Crystal	System	Theory	Isotropic ¹⁴N hyperfine coupling a [MHz]	Axial ¹⁴N hyperfine coupling b (A∥ = a + 2b) [MHz]	Quadrupole coupling eQVzz/h of ¹⁴N [MHz]	Net spin on the atom (in its Voronoi cell) [electrons]
w-AlN	defect pair of carbon replacing nitrogen and gallium replacing aluminum, charge 0, spin 1/2, about C1 symmetry, nucleus: N with 4 Al at 1.89 to 1.91 Å, 3.11 Å from the atom with the most spin	PBEsol on HSE06 geometries	3.79	2.91	0.35	0.055